Computed values

Compound  Symmetry  System  Theory  Surface energy per unit area [J m-2]
Ti3BeP2  Pnma  (001) surface  r2SCAN+rVV10  2.3
(311̄)-oriented In1 Ir1 surface  C2/m  -  DFT (r2SCAN)  1.4